Calculated properties

Q: What does transition-state theory on rev-vdW-DF2//r2SCAN+rVV10 give for the reaction N-H* + Hf(NMe2)4 → N-Hf(NMe2)3* + HNMe2 (Hf(NMe2)4 = tetrakis(dimethylamido)hafnium) at a full inhibitor layer of butanoic acid (bound by nPrCOOH + NH2* → C4H7O2* + NH3; 4.3 per nm²) on amorphous Si3N4 with 4.3 NH2 and 4.3 NH per nm² (1.16 nm² cell, gas at 10 Pa) (remark: not checked against measurements; from a constrained structure, not a true saddle; its edge-sharing tetrahedra may be unusually reactive; one patch of a glass that a learned potential made; the final products' energy is unknown; the slab has a lower form; with estimated vibrations)?
A: The log₁₀ of the net reaction rate per surface site (s⁻¹) at 150 °C, side reactions ignored is -61.0, the log₁₀ of the net reaction rate per surface site (s⁻¹) at 250 °C, side reactions ignored is -50.6 and the log₁₀ of the net reaction rate per surface site (s⁻¹) at 350 °C, side reactions ignored is -43.6.

Task: estimate the transition-state theory on r2SCAN+rVV10 result for the reaction O-H* + MoCl5 → O-MoCl4* + HCl at a full inhibitor layer of bis(dimethylamino)dimethylsilane (bound by SiMe2(NMe2)2 + H* → SiC4H12N* + C2H7N; 1.8 per nm²) on amorphous Al2O3 with 7.2 OH per nm² (1.11 nm² cell, gas at 10 Pa) (remark: not checked against measurements; from a constrained structure, not a true saddle; one patch of a glass that a learned potential made; the slab has a lower form; the top may be a constrained point on the way into the layer; with estimated vibrations).
Answer: log₁₀ of the net reaction rate per surface site (s⁻¹) at 250 °C, side reactions ignored 2.4, log₁₀ of the net reaction rate per surface site (s⁻¹) at 400 °C, side reactions ignored 1.7 and log₁₀ of the net reaction rate per surface site (s⁻¹) at 550 °C, side reactions ignored 1.3

Task: estimate the transition-state theory on r2SCAN+rVV10 result for the reaction O-[C4H12NSi]* + RuCp2 → O-Ru(C5H5)* + [C4H12NSi]C5H5 (RuCp2 = bis(cyclopentadienyl)ruthenium) at a full inhibitor layer of bis(dimethylamino)dimethylsilane (bound by SiMe2(NMe2)2 + H* → SiC4H12N* + C2H7N; 0.7 per nm²) on methylated amorphous SiO2 (a model of SiOCH), with 2.8 Si-CH3 and 1.4 OH per nm² (1.45 nm² cell, gas at 10 Pa) (remark: not checked against measurements; a higher saddle may lie on the way; one patch of a glass that a learned potential made; the slab may have a lower form; with estimated vibrations).
Answer: log₁₀ of the net reaction rate per surface site (s⁻¹) at 150 °C, side reactions ignored -36.9, log₁₀ of the net reaction rate per surface site (s⁻¹) at 250 °C, side reactions ignored -29.4 and log₁₀ of the net reaction rate per surface site (s⁻¹) at 350 °C, side reactions ignored -24.7

Q: What does transition-state theory on HSE06-D3(BJ)//r2SCAN+rVV10 give for the reaction Hf(NMe2)4 → HfC8H24N4(H)* (in which the surface's O-H bond parts, with what it took from the surface in brackets; Hf(NMe2)4 = tetrakis(dimethylamido)hafnium) at a full inhibitor layer of ethanethiol (bound by EtSH + OH* → C2H5S* + H2O; 3.3 per nm²), less one molecule per cell, on amorphous HfO2 with 6.7 OH per nm² (1.19 nm² cell, gas at 10 Pa) (remark: not checked against measurements; one patch of a glass that a learned potential made; the product can fall back, so it assumes a further step that takes 1 s; with estimated vibrations)?
A: The log₁₀ of the net reaction rate per surface site (s⁻¹) at 150 °C, side reactions ignored is 2.0, the log₁₀ of the net reaction rate per surface site (s⁻¹) at 250 °C, side reactions ignored is -2.4 and the log₁₀ of the net reaction rate per surface site (s⁻¹) at 350 °C, side reactions ignored is -5.3.